Calculated properties

reactant complex of the gas-phase abstraction Ru(cymene)(tmm) + H → Ru(cyclo[C(CH(CH2)(CH3))CHCHC(CH3)CHCH])(tmm) + H2, doublet; cymene: p-cymene, tmm: trimethylenemethane by r2SCAN-D4//ωB97X-D3(BJ) (remark: not checked against measurements) → H_rel (298 K, separated reactants as zero) -1.9 kJ mol⁻¹
α-cristobalite SiO2(101) slab bearing 4.9 single silanols (≡Si-OH) per square nanometer of surface, band of the rock of CH3 bonded to N (the 2nd highest in wavenumber of 3 such; one mode per cell) at the reacting site after the step O-Hf(C5H5)(NMe2)2* → O-HfH(C5H5)(NMe2)* + MeN=CH2 (earlier: HfCp(NMe2)3 binds at O-H and loses NMe2 as HNMe2), lateral cell size 1.6 nm² by r2SCAN+rVV10 (remark: such values missed their lab check in r2SCAN+rVV10; the product may have lower forms) → harm. freq. 1147 cm⁻¹, vibrational wavenumber in the harmonic approximation with hydrogen exchanged for deuterium 924 cm⁻¹
V_O defect in the interface region of SiO2 on Si(001), 0.0 Å into the Si from interface 1, total charge 0, reaction: Si-Si + H2O → Si-OH + H-Si by RPBE (remark: one path at one site in one model; may include a change elsewhere in the stack; an end point may not be fully relaxed; not checked against measurements) → ΔE‡ (forward) 2.06 eV, reverse energy barrier 2.08 eV, ΔE = E_final − E_initial -0.02 eV
clean hexagonal La2O3(0001), Cl atom (in Cl3Hf; bonded to Hf, and to 2 La of the surface) of the adsorbed product of the step HfCl4 → HfCl3* + Cl*, surface coverage 0.83 nm⁻² by HSE06 ΔSCF on r2SCAN+rVV10 geometries (remark: not checked against measurements; the product may have lower forms; a little less sure, as it converged slowly) → Cl 2p3/2 CLS vs. Hf-bonded Cl in gas-phase HfCl4 -2.86 eV